Simulation summary

We ran r2SCAN+rVV10 with HSE06 band edges on Hf at the Sb position (Hf_Sb) in monoclinic BiSbTe3 in P2/m (an ordered alloy, in the growth that favours it most, with chemical potentials relative to the elements of -2.5 eV for Hf and 0 eV for Sb) (remark: an unsure finite-size correction; not checked against measurements) and found that its formation energy (charge +1, Fermi level at VBM) is 0.19 eV and its defect formation energy E^f for a mid-gap Fermi level is 0.49 eV.
We ran r2SCAN with HSE06 band edges on As at the P position (As_P) in tetragonal ordered In0.5Al0.5P in P-4m2 (in the growth that favours it most, with chemical potentials relative to the elements of -0.02 eV for As and 0 eV for P) (remark: not checked against measurements) and found that its formation energy (charge 0, Fermi level at VBM) is 0.17 eV and its defect formation energy E^f for a mid-gap Fermi level is 0.17 eV.
We ran r2SCAN+rVV10 with HSE06 band edges on W at an interstitial site (W_i) in rhombohedral Bi3SbTe6 in R-3m (an ordered alloy, in the growth that favours it most, with chemical potentials relative to the elements of 0 eV for W) (remark: a lower state may be missing; the defect may not keep this charge in a larger cell; not checked against measurements) and found that its formation energy (charge -1, Fermi level at VBM) is 4.26 eV and its formation energy (charge -2, Fermi level at VBM) is 5.16 eV.
We ran r2SCAN+rVV10 with HSE06 band edges on O on Se's site in rhombohedral Bi2Se3 in R-3m (on the 6c site with 3 Bi neighbours at a mean 2.85 Å, in the growth that favours it most, with chemical potentials relative to the elements of -1.69 eV for O and 0 eV for Se) (remark: not checked against measurements) and found that its formation energy (charge +4, Fermi level at VBM) is 1.88 eV.
We ran r2SCAN+rVV10 with HSE06 band edges on F at the As position (F_As) in tetragonal ordered AlSb0.5As0.5 in P-4m2 (an ordered alloy, in the growth that favours it most, with chemical potentials relative to the elements of -5.22 eV for F and -1.22 eV for As) (remark: not checked against measurements) and found that its formation energy (charge +2, Fermi level at VBM) is 1.79 eV, its formation energy (charge +1, Fermi level at VBM) is 2.32 eV, its formation energy (charge 0, Fermi level at VBM) is 2.50 eV and its defect formation energy E^f for a mid-gap Fermi level is 2.50 eV.
We ran r2SCAN with HSE06 band edges on Er at the Zr position (Er_Zr) in monoclinic zirconium(IV) oxide (in the growth that favours it most, with chemical potentials relative to the elements of -8.09 eV for Er and -9.04 eV for Zr) (remark: the guest's 4f shell is frozen; not checked against measurements) and found that its formation energy (charge +1, Fermi level at VBM) is 1.02 eV.
When K at the Ce position (K_Ce) in ceria (ceric oxide) in Fm-3m (in the growth that favours it most, with chemical potentials relative to the elements of -1.8 eV for K and -8.97 eV for Ce) is calculated with r2SCAN with HSE06 band edges (remark: not converged with the cell's size; not checked against measurements), the formation energy (charge -2, Fermi level at VBM) is 7.64 eV.
We ran r2SCAN with HSE06 band edges on In on Zn's site in MgZn3Se4 in P-43m (an ordered alloy, in the growth that favours it most, with chemical potentials relative to the elements of -0.48 eV for In and -0.82 eV for Zn) (remark: not checked against measurements) and found that its formation energy (charge +1, Fermi level at VBM) is -1.37 eV, its formation energy (charge -1, Fermi level at VBM) is 4.03 eV and its defect formation energy E^f for a mid-gap Fermi level is -0.05 eV.